Computed values

We ran r²SCAN on In$_2$SbBi in I-42d and found that its a-axis length is 6.660 Å and its length of lattice vector c is 13.30 Å.

When NaO in Cmce is calculated with r²SCAN, the a-axis length is 5.969 Å, the length of lattice vector b is 6.145 Å and the length of lattice vector c is 5.552 Å.

We ran r²SCAN on In3Ga2AsSb4 in Imm2 and found that its a-axis length is 4.454 Å, its length of lattice vector b is 4.455 Å, its length of lattice vector c is 31.52 Å, its mass density is 5.554 g cm⁻³, its avg. NN distance r$_{NN}$ is 2.702 Å and its minimum distance between any two atoms is 2.676 Å.

We ran r²SCAN on In$_8$P$_4$As$_3$Sb in P3m1 and found that its a-axis length is 4.274 Å and its length of lattice vector c is 28.20 Å.

When a Sb-for-Si substitution in a sheet of SiTe$_2$ (on 1 of 8 sublattice sites) is calculated with r²SCAN, the a-axis length is 6.758 Å, the length of lattice vector b is 9.452 Å, the separation of the outermost nuclei along the surface normal is 4.049 Å, the average of the 4 shortest interatomic distances from the doping site is 2.892 Å and the per-atom area change ΔA/A$_0$ is 5.300 %.

When a Fe-for-Pt substitution in TaPtCuZn in F-43m (on 1 of 8 sublattice sites) is calculated with r²SCAN, the a-axis length is 6.140 Å, the average of the 8 shortest interatomic distances from the doping site is 2.568 Å and the change in average atomic volume is -1.242 %.

We ran r²SCAN on Sn substituting for Ti (site 1 of 2) in Ti4BiN2S in P-6m2 (1 in 16) and found that its a-axis length is 3.281 Å, its length of lattice vector c is 12.29 Å, its average of the 3 shortest interatomic distances from the doping site is 2.547 Å and its change in average atomic volume is 4.190 %.

We ran GGA-PBEsol on CsC in P31m and found that its a-axis length is 8.458 Å and its length of lattice vector c is 5.888 Å.

We ran GGA-PBEsol on a Tl-for-Cd substitution in α-UCdO$_4$ (on 1 of 4 sublattice sites) and found that its a-axis length is 3.802 Å, its length of lattice vector c is 18.25 Å, its average of the 8 shortest interatomic distances from the doping site is 2.503 Å and its change in average atomic volume is 2.276 %.

We ran r²SCAN on a Zn-for-B substitution in NaBTiO$_4$ in I-4 (on 1 of 5 sublattice sites) and found that its a-axis length is 4.940 Å, its length of lattice vector c is 7.577 Å, its average of the 4 shortest interatomic distances from the doping site is 1.910 Å and its change in average atomic volume is 4.817 %.

When Rb$_3$AuBr$_2$ in I4/mmm is calculated with r²SCAN, the a-axis length is 4.906 Å and the length of lattice vector c is 20.83 Å.

We ran GGA-PBEsol on Fe substituting for Ag in Ag in Fm-3m (1 in 27) and found that its a-axis length is 4.041 Å, its average of the 12 shortest interatomic distances from the doping site is 2.828 Å and its change in average atomic volume is -0.876 %.

We ran r²SCAN on Ti$_3$Mn$_8$Al in P3m1 and found that its a-axis length is 4.678 Å and its length of lattice vector c is 7.725 Å.

We ran GGA-PBEsol on CoAuSn$_6$ in R-3 and found that its a-axis length is 6.318 Å, its length of lattice vector c is 16.29 Å, its mass density is 8.564 g cm⁻³, its avg. NN distance r$_{NN}$ is 2.520 Å and its minimum distance between any two atoms is 2.481 Å.

We ran GGA-PBEsol on InBi in P4/nmm and found that its a-axis length is 4.892 Å and its length of lattice vector c is 4.882 Å. Experiment gives it a = 5, c = 4.77 Å (PH4I type (B10)).

We ran GGA-PBEsol on a (100) thin film of Ba$_2$PtPd (film thickness ~11 Å, plane indexed on the ordered lattice) and found that its a-axis length is 4.615 Å, its length of lattice vector b is 8.711 Å, its avg. NN distance r$_{NN}$ is 2.909 Å and its separation of the outermost nuclei along the surface normal is 8.973 Å.